DFT results

compound; case; functional; bond length averaged over the stretching bonds [angstrom]; longitudinal interatomic force constant (Cartesian IFC) of the bond [eV/Å²]; length of the H···O hydrogen bond [angstrom]
α-cristobalite SiO2(101) with a single-silanol density of 4.9 nm⁻²; "band of the O-H stretch of weakly hydrogen-bonded OH bonded to Si (the higher in wavenumber of 2 such; 3 modes per cell) at the reacting site before the step O-H* + MoOCl4 → O-MoOCl3* + HCl, cell area 1.6 nm²"; r2SCAN+rVV10; 0.964; 48.9; 2.55